DFT results

TaCl₄F in I-4, No. 82 was studied in r2SCAN+rVV10, where its field gradient Vzz (Ta) equals -14.5 ×10²¹ V/m², its field gradient's asymmetry (Ta) equals 0.48, its quadrupole coupling size (Ta) equals 1113 MHz, its highest NQR line (Ta) equals 233 MHz, its field gradient Vzz (F) equals 12.1 ×10²¹ V/m² and its field gradient's asymmetry (F) equals 0.26.
BaScV₂O₈ in P-3m1, No. 164 was studied in r²SCAN, where its formation energy equals -2.8 eV/atom.
Sr2Au3Sn in Imm2 was studied in r²SCAN, where its calculated band gap with spin-orbit coupling equals 0.00 eV.
Y₃MgAlS₇ in P6₃, No. 173 was studied in r²SCAN, where its volume equals 21 Å³/atom.
ZrTi₃C₂S₂ in P3m1, No. 156 was studied in r²SCAN, where its wavelength (dip in reflectance) equals 440 nm and its reflectance (dip in reflectance) equals 34 %.
Within r²SCAN, CuScSnSe₃ in P2₁/m, No. 11 is found to have a volume of 23 Å³/atom.
LaPt₂Zn in R-3m, No. 166 was studied in r²SCAN, where its reflectance (450 nm) equals 54 %, its reflectance (550 nm) equals 48 %, its reflectance (633 nm) equals 54 % and its reflectance (650 nm) equals 55 %.
Ba₆Bi₄O in P4/mnc, No. 128 was studied in r2SCAN+rVV10, where its shear modulus equals 19.3 GPa, its Young's modulus equals 47.3 GPa, its Poisson ratio equals 0.22, its density equals 6.50 g/cm³, its hydrostatic bulk modulus equals 28.6 GPa and its universal anisotropy index equals 0.06.
C15H7FO2 in P-1 was studied in r2SCAN+rVV10, where its bulk over shear modulus equals 2.56, its longitudinal sound speed equals 3.60 km/s, its transverse sound speed equals 1.83 km/s, its mean sound speed equals 2.05 km/s, its Debye temperature equals 283 K and its minimum lattice thermal conductivity equals 0.87 W/(m K).
La₈PtAg₂ in C2/m, No. 12 was studied in r²SCAN, where its colour CIELAB (L*) equals 86, its colour CIELAB (a*) equals -2, its colour CIELAB (b*) equals 5 and its colour CIELAB (C*) equals 6.
Cs₂RbRhF₆ in Fm-3m, No. 225 was studied in HSE, where its calculated least direct gap equals 4.69 eV, its calculated band gap with spin-orbit coupling equals 4.57 eV and its calculated least direct gap with spin-orbit coupling equals 4.57 eV.
Ta₂VAu₂ in I4/mmm, No. 139 was studied in r²SCAN, where its permittivity at 633 nm (ε1) equals 9.3 and its permittivity at 633 nm (ε2) equals 21.
Cs₃CeSc₂Te₆ in C2/m, No. 12 was studied in HSE, where its calculated band gap equals 1.8 eV.
Cs₃Sc₂NpSe₆ in C2/m, No. 12 was studied in HSE, where its calculated band gap equals 1.7 eV.
Within r²SCAN, LiSrMgSn₂ in I-4m2, No. 119 is found to have a field gradient Vzz (Li) of -0.08 ×10²¹ V/m², a field gradient's asymmetry (Li) of 0.00, a quadrupole coupling size (Li) of 0.080 MHz, a highest NQR line (Li) of 0.040 MHz, a field gradient Vzz (Sr) of 2.28 ×10²¹ V/m² and a field gradient's asymmetry (Sr) of 0.00.
The 193Ir Mössbauer parameters of Nd₂Ir₂O₇ pyrochlore was studied in r²SCAN, where its isomer shift against Ir metal (Ir) equals -1.25 mm/s.
Within r²SCAN, TeO₂ in Fdd2, No. 43 is found to have an elastic constant (C11) of 48.2 GPa, an elastic constant (C12) of 37.1 GPa, an elastic constant (C13) of 23.8 GPa, an elastic constant (C22) of 145 GPa, an elastic constant (C23) of 16.1 GPa and an elastic constant (C33) of 41.4 GPa.
Within r²SCAN, Sc₂SnS in R3m, No. 160 is found to have an interband ε2 (3 eV) of 9.6 and an interband ε2 (5 eV) of 8.5.
TiMo₅ in C2/m, No. 12 was studied in r²SCAN, where its shear modulus equals 102 GPa, its Young's modulus equals 270 GPa, its Poisson ratio equals 0.32, its density equals 9.36 g/cm³, its hydrostatic bulk modulus equals 244 GPa and its universal anisotropy index equals 0.37.
RbKAuAs in Ama2, No. 40 was studied in r2SCAN+rVV10 shifted to the HSE06 gap, where its calculated onset above band gap equals 0.53 eV, its onset of direct absorption at 10 per μm equals 2.38 eV, its direct absorption at 589 nm equals 0.89 per μm and its efficiency of an ideal solar cell 0.5 μm thick by direct absorption equals 20.6 %.
Within r²SCAN, MgNi₂In₂ in Pmmn, No. 59 is found to have a bulk modulus of 95 GPa.
Within r²SCAN, Sc3Ta2WC6 in C2/m (remark: metallic, and in good metals electrons carry most of the heat) is found to have a bulk over shear modulus of 1.29, a longitudinal sound speed of 7.54 km/s, a transverse sound speed of 4.66 km/s, a mean sound speed of 5.14 km/s, a Debye temperature of 678 K and a minimum lattice thermal conductivity of 1.8 W/(m K).
Within r²SCAN, ZnPdF₄ in C2/c, No. 15 is found to have an electrons per atom (filled shells, Zn 3d) of 10, a band centre from the valence band top (filled shells, Zn 3d) of -3.87 eV, an electrons per atom (filled shells, Pd 4d) of 8.3, a band centre from the valence band top (filled shells, Pd 4d) of -1.40 eV, an electrons per atom (filled shells, F 2p) of 5.7 and a band centre from the valence band top (filled shells, F 2p) of -3.64 eV.
Within r²SCAN, BaSrBiInO₆ in F-43m, No. 216 is found to have a gap slope with pressure of 74.9 meV/GPa, a calculated gap slope with log volume of -10.1 eV, a calculated least direct gap slope with log volume of -10.1 eV and a hydrostatic bulk modulus of 135 GPa.